DFT results

HSE06-D3//r2SCAN+rVV10 run on CF4 adsorbate on Si–CH3-functionalized α-cristobalite SiO2(101) (Si–CH3: 4.9 nm⁻²), undissociated, 0.61 molecules/nm² (remark: not checked against measurements) finished: E_ads (negative for stable adsorption) = -0.11 eV